Simulation summary

r²SCAN gives Y on Si's site in α-Si3N4 (P31c) (on the 6c site with 4 N neighbours at a mean 1.74 Å) a distance from the Y atom to its nearest neighbour, N (charge +2) of 2.20 Å, a displacement of the Y atom from the lattice site (charge +2) of 2.09 Å, a distance from the Y atom to its nearest neighbour, N (charge 0) of 2.21 Å, a displacement of the Y atom from the lattice site (charge 0) of 2.01 Å, a distance from the Y atom to its nearest neighbour, N (charge -1) of 2.09 Å and a displacement of the Y atom from the lattice site (charge -1) of 0.19 Å.